We ran DFT-PBEsol on ScGaAl2N4 (P3m1) (+1% uniaxial strain along [0001]) and found that its strain energy is 0.875 meV per atom and its uniaxial stress (+ tensile, − compressive) is 2.449 GPa. We ran PBEsol+D3(BJ) on chalcopyrite AgGaTe₂ (sheared by +3.6% between the [100] and [001] axes) and found that its strain energy is 2.629 meV per atom and its shear stress component is 0.801 GPa. When Cs₂Li₄Br₅Cl (I4̄2m) (sheared by +1.2% between the [100] and [001] axes) is calculated with PET-MAD-S 1.6 (machine-learned potential), the strain energy is 0.175 meV per atom and the shear stress component is 0.157 GPa. When InGaZnO4 (R3m) (+1% biaxial strain in the (10-10) plane, other dimensions held) is calculated with PET-OMAD-S+D3(BJ) (machine-learned potential), the strain energy is 2.681 meV per atom and the ⟨σ∥⟩ (tension positive) is 3.649 GPa.